Computed values

## Hf(OMe)4 adsorbed on Si(100)-(2×1), with one H on each dimer atom, molecularly adsorbed at 0.85 per nm²
rev-vdW-DF2//r²SCAN+rVV10 results
remark: not checked against measurements; counts from the monomer, though the vapour can be largely dimers
binding energy to the surface (negative if bound): -0.44 eV

## NH3 adsorbed on Mo(110) precovered with 12.5 CO per nm², 1.12 nm² cell
rev-vdW-DF2 results
remark: this method missed its lab check on clean surfaces
ΔE_ads (negative for stable adsorption): -1.00 eV
coverage-induced change in adsorption energy from the clean surface (positive if weaker): 0.12 eV

## NH₃ adsorbate on a bare m-HfO₂(1̄11) slab, molecularly adsorbed at 0.76 per nm²
RPA+rSE@PBEsol//r²SCAN+rVV10 results
remark: not checked against measurements
binding energy to the surface (negative if bound): -1.43 eV

## MoOCl₄ adsorbed on α-cristobalite SiO₂(101) with 2.4 × 10¹⁴ OSiMe3 and 2.4 × 10¹⁴ OH per cm², molecularly adsorbed at 0.61 per nm²
RPA+rSE@PBEsol//r²SCAN+rVV10 results
remark: not checked against measurements; one of several forms of this termination
binding energy to the surface (negative if bound): -0.61 eV